Computed values

VPbO2 (space group R-3m), +1% uniaxial strain along [1-100]
functional: PBEsol
net magnetic moment: 0.43 μB/atom

tetragonal MgZnGa (space group I4mm, tetragonal)
functional: MACE-MPA-0 (machine-learned potential)
volume: 18.4 Å³/atom

tetragonal ZrRu₄Zn₂Ge (space group P4/mmm, tetragonal)
functional: PBEsol
formation energy: -0.26 eV/atom

monoclinic IrAg₂Cu₃ (space group P2/m, monoclinic)
functional: HSE12s
volume: 14.2 Å³/atom